Computed values

| Compound | Space group | System | Method | Remark | E$_{b}$ (positive means attraction) for C$_{\mathrm{O}}$ (q = +1) + W$_{\mathrm{Hf}}$ (q = +1) → (C$_{\mathrm{O}}$–W$_{\mathrm{Hf}}$) (q = +2) [eV] | E$_{b}$ (positive means attraction) for C$_{\mathrm{O}}$ (q = -1) + W$_{\mathrm{Hf}}$ (q = +1) → (C$_{\mathrm{O}}$–W$_{\mathrm{Hf}}$) (q = 0) [eV] | E$_{b}$ (positive means attraction) for C$_{\mathrm{O}}$ (q = -2) + W$_{\mathrm{Hf}}$ (q = +1) → (C$_{\mathrm{O}}$–W$_{\mathrm{Hf}}$) (q = -1) [eV] | E$_{b}$ (positive means attraction) for C$_{\mathrm{O}}$ (q = -2) + W$_{\mathrm{Hf}}$ (q = 0) → (C$_{\mathrm{O}}$–W$_{\mathrm{Hf}}$) (q = -2) [eV] | E$_{b}$ (positive means attraction) for C$_{\mathrm{O}}$ (q = -2) + W$_{\mathrm{Hf}}$ (q = -1) → (C$_{\mathrm{O}}$–W$_{\mathrm{Hf}}$) (q = -3) [eV] |
|---|---|---|---|---|---|---|---|---|---|
| monoclinic HfO2 | P21/c | C on O's site next to W on Hf's site | DFT (r2SCAN) | C_O–W_Hf can rearrange into a lower defect | 1.78 | 3.23 | 1.96 | 0.52 | -0.09 |